Calculated properties

When the product complex for the gas-phase protonolysis reaction PtF6 + PH3 → Pt(PH2)F5 + HF (triplet electronic state) is calculated with ωB97X-D3(BJ), the Pt-F distance (bond that the reaction breaks) is 3.40 Å, the Pt-F Mayer bond order (bond that the reaction breaks) is 0.03, the H-P distance (bond that the reaction breaks) is 2.75 Å, the H-P Mayer bond order (bond that the reaction breaks) is 0.00, the Pt-P distance (bond that the reaction forms) is 2.31 Å and the Pt-P Mayer bond order (bond that the reaction forms) is 0.83.